1. PPdSr (I41md, No. 109): PET-OMAD-S (machine-learned potential) lowest zone-center optical phonon frequency (negative if imaginary) 96.22 1/cm
2. GaTiZnZr (I-4m2, No. 119): PET-MAD-S 1.6 (machine-learned potential) lowest zone-center optical phonon frequency (negative if imaginary) 142.0 1/cm
3. Ru2CuAl6 (C2/m): MACE-MPA-0 (machine-learned potential) lowest zone-center optical phonon frequency (negative if imaginary) 89.77 1/cm
4. Hf3RuZn2 (P4/mmm): PBEsol lowest zone-center optical phonon frequency (negative if imaginary) 71.80 1/cm
5. BiMoTi4 (C2/m, No. 12): PBEsol lowest zone-center optical phonon frequency (negative if imaginary) 105.1 1/cm
6. GeNiZr (P4/nmm, No. 129): PBEsol lowest zone-center optical phonon frequency (negative if imaginary) 112.2 1/cm
7. CuNiYZn (R3m, No. 160): PBEsol lowest zone-center optical phonon frequency (negative if imaginary) 96.72 1/cm
8. ordered Ga0.8Al0.2P0.6Sb0.4 (Cm, No. 8): PBEsol lowest zone-center optical phonon frequency (negative if imaginary) 48.24 1/cm
9. Li3NbO4 (Pmn21, No. 31): PBEsol lowest zone-center optical phonon frequency (negative if imaginary) 111.6 1/cm
10. CaGa3Zn (I-4m2, No. 119): PET-OMAD-S (machine-learned potential) lowest zone-center optical phonon frequency (negative if imaginary) 51.36 1/cm
11. AgAl2Au2Mg (P-3m1, No. 164): EAM (force field) lowest zone-center optical phonon frequency (negative if imaginary) 43.49 1/cm
12. PtTi2 (I4/mmm, No. 139): EAM (force field) lowest zone-center optical phonon frequency (negative if imaginary) 156.7 1/cm